DFT results

Within a mean-field microkinetic model on r2SCAN+rVV10//rev-vdW-DF2 (worse than guessing on published processes), thermal ALD growth of Rh on the Rh(111) surface by alternating pulses of (η5-C5H5)Rh(C2H4)2 and HCOOH (doses: 10 Pa for 2 s then 100 Pa for 10 s, with 5 s purges) (remark: this model missed its lab check; the model has no sink for the precursor's carbon, so any that stays limits growth; the slab's lower magnetic state isn't used; no growth of Rh, with solid C favoured; that may be false, as this functional puts deposition too far uphill) is found to have a net GPC (Rh, 100 °C) of 0.00 atoms/nm², a net GPC (Rh, 300 °C) of 0.00 atoms/nm² and a net GPC (Rh, 400 °C) of 0.00 atoms/nm².